| formula | symmetry | method | remark | highest phonon wavenumber at q = 0 (without LO–TO splitting) [cm⁻¹] |
|---|---|---|---|---|
| LaIrRh | Imma, No. 74 | r²SCAN | without LO-TO splitting | 215 |
| SrLaRu | Cmcm, No. 63 | r²SCAN | without LO-TO splitting | 128 |